DFT results

hexagonal RhPdAs (10-10) [P-62m] (film 22.3 angstroms in thickness) was studied in r2SCAN+D3(BJ), where its near-Fermi-level density of states (DOS, window half-width ≈ 0.2 eV) equals 0.305 states/eV per atom.
The (110) surface of Zr2Co2Sn [Cmmm] (7.4 Å film) was studied in r²SCAN, where its near-Fermi-level density of states (DOS, window half-width ≈ 0.2 eV) equals 0.719 states/eV per atom.
trigonal HfZrC (11-20) [P3m1] (film 6.5 angstroms in thickness) was studied in HISS, where its near-Fermi-level density of states (DOS, window half-width ≈ 0.2 eV) equals 0.706 states/eV per atom.
rhombohedral RhTeS2 (11-20) [R-3m] (film 10.6 angstroms in thickness) was studied in BEEF-vdW, where its near-Fermi-level density of states (DOS, window half-width ≈ 0.2 eV) equals 0.428 states/eV per atom.
Within DFT-LDA, tetragonal Ga2Sn2Bi (101) [I4/mmm] (film 3.8 angstroms in thickness) is found to have a near-Fermi-level density of states (DOS, window half-width ≈ 0.2 eV) of 0.604 states/eV per atom.
Within rMS-RPBEl, a (001)-cut slab of Zr3NbBi (slab thickness of about 11 Å, indexed in the ordered cell, Bi atoms nearest the surface replaced with Sn) is found to have a near-Fermi-level density of states (DOS, window half-width ≈ 0.2 eV) of 1.414 states/eV per atom.
Within r²SCAN, trigonal TiVMo2N4 (11-20) [P3m1] (film 4.2 angstroms in thickness) is found to have a near-Fermi-level density of states (DOS, window half-width ≈ 0.2 eV) of 0.444 states/eV per atom.
rhombohedral KPtF6 [R-3m] was studied in r²SCAN, where its near-Fermi-level density of states (DOS, window half-width ≈ 0.2 eV) equals 1.322 states/eV per atom.
Within r²SCAN, orthorhombic FeCo5 (010) [Cmmm] (film 21.0 angstroms in thickness) is found to have a near-Fermi-level density of states (DOS, window half-width ≈ 0.2 eV) of 0.608 states/eV per atom, a spin polarization around the Fermi energy of -64.15 % and a maximum local spin moment of 2.955 μ_B.
orthorhombic BaNi2Si (100) [Pmmn] (film 10.0 angstroms in thickness) was studied in HSE, where its near-Fermi-level density of states (DOS, window half-width ≈ 0.2 eV) equals 0.400 states/eV per atom.
monoclinic MnPt2Cu6 [C2/m] was studied in r²SCAN (remark: not the ground state), where its near-Fermi-level density of states (DOS, window half-width ≈ 0.2 eV) equals 0.323 states/eV per atom, its spin polarization around the Fermi energy equals -7.28 % and its maximum local spin moment equals 3.982 μ_B.
tetragonal Ag4CuIn (110) [P4/mmm] (film 8.4 angstroms in thickness) was studied in r2SCAN+D3(BJ), where its near-Fermi-level density of states (DOS, window half-width ≈ 0.2 eV) equals 0.345 states/eV per atom.
A (001) film of Nb2Co7 (about 12 Å thick, with Cu for the outermost Co) was studied in GGA-PBEsol, where its near-Fermi-level density of states (DOS, window half-width ≈ 0.2 eV) equals 1.164 states/eV per atom, its spin polarization around the Fermi energy equals -38.11 % and its maximum local spin moment equals 0.938 μ_B.
orthorhombic Ba2PdO3 (001) [Immm] (film 19.8 angstroms in thickness) was studied in GGA-PBEsol, where its near-Fermi-level density of states (DOS, window half-width ≈ 0.2 eV) equals 0.137 states/eV per atom.
Within r2SCAN+SOC, orthorhombic TiRh2 (100) [Cmmm] (film 7.6 angstroms in thickness) is found to have a near-Fermi-level density of states (DOS, window half-width ≈ 0.2 eV) of 0.721 states/eV per atom.
Within r²SCAN, the (0001) surface of D024 ZrPd3 [P63/mmc] (11.5 Å film) is found to have a near-Fermi-level density of states (DOS, window half-width ≈ 0.2 eV) of 0.193 states/eV per atom.
Within GGA-PBEsol, the (001) surface of Ag2PO4 [Fddd] (8.9 Å film) is found to have a near-Fermi-level density of states (DOS, window half-width ≈ 0.2 eV) of 0.439 states/eV per atom.
Within HISS, a (110) film of RuIr8 (about 12 Å thick ({100} on the underlying cubic axes), with Ni for the outermost Ir) is found to have a near-Fermi-level density of states (DOS, window half-width ≈ 0.2 eV) of 0.711 states/eV per atom.
Within HSEsol, tetragonal SrMg2AuGa (100) [I4mm] (film 8.9 angstroms in thickness) is found to have a near-Fermi-level density of states (DOS, window half-width ≈ 0.2 eV) of 0.577 states/eV per atom.
tetragonal RhCo4Ga5 (110) [P4/mmm] (film 8.2 angstroms in thickness) was studied in r²SCAN (remark: doubtful), where its near-Fermi-level density of states (DOS, window half-width ≈ 0.2 eV) equals 0.441 states/eV per atom, its spin polarization around the Fermi energy equals -7.82 % and its maximum local spin moment equals 1.389 μ_B.
Within GGA-PBEsol, rhombohedral La2CoMnO6 (11-20) (film 5.5 angstroms in thickness) is found to have a near-Fermi-level density of states (DOS, window half-width ≈ 0.2 eV) of 0.589 states/eV per atom, a spin polarization around the Fermi energy of -74.05 % and a maximum local spin moment of 2.981 μ_B.
orthorhombic Nb11Mo (010) [Cmmm] (film 20.8 angstroms in thickness) was studied in r2SCAN+D3(BJ)-ATM, where its near-Fermi-level density of states (DOS, window half-width ≈ 0.2 eV) equals 1.287 states/eV per atom.
tetragonal Sc4In2O [I4/mmm] was studied in r²SCAN, where its near-Fermi-level density of states (DOS, window half-width ≈ 0.2 eV) equals 0.470 states/eV per atom.
monoclinic Mn2Fe (001) [C2/m] (film 11.2 angstroms in thickness) was studied in GGA-PBEsol, where its near-Fermi-level density of states (DOS, window half-width ≈ 0.2 eV) equals 1.335 states/eV per atom.
Within GGA-PBEsol, orthorhombic LaPdGa4 (110) [Cmcm] (film 4.2 angstroms in thickness) (remark: doubtful) is found to have a near-Fermi-level density of states (DOS, window half-width ≈ 0.2 eV) of 0.603 states/eV per atom.
Within DFT-LDA, cubic NiBi2 (001) [Pa-3] (film 9.7 angstroms in thickness) is found to have a near-Fermi-level density of states (DOS, window half-width ≈ 0.2 eV) of 0.553 states/eV per atom.
Within r²SCAN, trigonal Zr2N [P-3m1] is found to have a near-Fermi-level density of states (DOS, window half-width ≈ 0.2 eV) of 0.898 states/eV per atom and an avg. Fermi velocity vF of 2.741 10⁵ m/s.
An ultrathin sheet of monoclinic WReS2Se2 [Cm] (1-layer slab) was studied in r2SCAN+D3(BJ), where its near-Fermi-level density of states (DOS, window half-width ≈ 0.2 eV) equals 0.472 states/eV per atom.
rhombohedral Zr6Mn7 (10-11) [R-3m] (film 12.5 angstroms in thickness) was studied in GGA-PBEsol, where its near-Fermi-level density of states (DOS, window half-width ≈ 0.2 eV) equals 1.263 states/eV per atom.
BaYPt2P2 [P-3m1] was studied in r2SCAN+D3(BJ)-ATM+SOC, where its near-Fermi-level density of states (DOS, window half-width ≈ 0.2 eV) equals 0.240 states/eV per atom.
Within N12, tetragonal Ta3Mo2 (110) [I4/mmm] (film 4.5 angstroms in thickness) (remark: doubtful) is found to have a near-Fermi-level density of states (DOS, window half-width ≈ 0.2 eV) of 1.196 states/eV per atom.
Within DFT-LDA, tetragonal In4Sn [P4/nbm] is found to have a near-Fermi-level density of states (DOS, window half-width ≈ 0.2 eV) of 0.506 states/eV per atom.